DFT results

Formula, Case, Functional, Remark, ⁷¹Ga quadrupolar coupling constant C_Q [MHz]
a-InGaZnO (In:Ga:Zn = 2:3:1), "Ga atom (bonded to 4 O; 1.68 Å from the defect) at an O vacancy (charge +2; the missing O was bonded to 2 Ga and 1 Zn; nearest metals Ga at 1.7 Å, Ga at 2.3 Å, Zn at 2.5 Å, Ga at 3.4 Å and Zn at 3.7 Å)", HSE06 on r2SCAN geometries, such values missed their lab check; a learned potential made the glass; includes a lasting rearrangement of the glass, 15.3
amorphous oxide of Ga and Zn in the atomic ratio 1:1, "Ga atom (bonded to 4 O; to 5 O without the defect; 2.09 Å from the defect) at an O vacancy (charge +2; the missing O was bonded to 2 Ga and 1 Zn; nearest metals Ga at 2.0 Å, Ga at 2.1 Å, Zn at 2.1 Å, Ga at 2.2 Å and Ga at 3.2 Å)", HSE06 on r2SCAN geometries, such values missed their lab check; a learned potential made the glass; includes a lasting rearrangement of the glass, -17.6
amorphous In-Ga oxide (In:Ga = 1:5), "Ga atom (bonded to 5 O; 2.71 Å from the defect) at interstitial H (charge -1; as a hydroxyl; nearest metals Ga at 2.6 Å, Ga at 2.6 Å, Ga at 2.7 Å, Ga at 2.8 Å and Ga at 3.0 Å)", HSE06 on r2SCAN geometries, "such values missed their lab check; a learned potential made the glass; metals trap two of the electrons, and in HSE06 such forms are almost never as stable as charge +1; includes a lasting rearrangement of the glass", -16.0
amorphous InGaZnO4 of low density (5.24 g/cm³), "Ga atom (bonded to 4 O; 3.60 Å from the defect) at an O vacancy with one H 2.5 Å away (charge -1; as H on metal; the missing O was bonded to 1 In and 2 Zn; the metals nearest to the vacant site are Zn at 1.2 Å, In at 1.9 Å, Zn at 2.8 Å, Ga at 3.1 Å and Ga at 3.4 Å)", HSE06 on r2SCAN geometries, "such values missed their lab check; a learned potential made the glass; metals trap two of the electrons, and in HSE06 such forms are almost never as stable as charge +1", 16.4